Computed values

- BeCdSi2P4 in I-4: DFT-PBE ρ 3.27 g/cm^3, signed distance to the hull of all other phases (positive above) 47 meV per atom, cohesion energy 3.70 eV per atom
- CsCo2Te2 in Cmmm: DFT-r2SCAN ρ 6.02 g/cm^3, signed distance to the hull of all other phases (positive above) 93 meV per atom, cohesion energy 3.33 eV per atom
- LaIr2B2 in I4/mmm: DFT-r2SCAN ρ 11.58 g/cm^3, cohesion energy 6.88 eV per atom, N(E<sub>F</sub>) 0.29 per eV per atom
- WCo<sub>3</sub>B<sub>4</sub> (tungsten cobalt boride) in Pm: DFT-r2SCAN ρ 9.89 g/cm^3, cohesion energy 6.07 eV per atom, N(E<sub>F</sub>) 0.382 per eV per atom